With transition-state theory on r2SCAN+rVV10 (no better than guessing on published processes), we obtain for the initial uptake of MoOCl4 after the inhibitor trimethoxy(propyl)silane (100 Pa; a full layer wherever it stays) on bare TiN(100) versus amorphous SiO2 with 4.1 OH per nm² (precursor at 10 Pa) (remark: this method missed its lab check on sticking probabilities; first steps on ideal surfaces, not a film's selectivity; one patch of a glass that a learned potential made; the slab has a lower form; this approach missed its lab check on selectivity; uptake on TiN(100) may be too high) a log10 of the uptake rate ratio, TiN(100) versus SiO₂, 250 °C of 1.2, a log10 of the uptake rate ratio, TiN(100) versus SiO₂, 400 °C of 1.8 and a log10 of the uptake rate ratio, TiN(100) versus SiO₂, 550 °C of 2.3.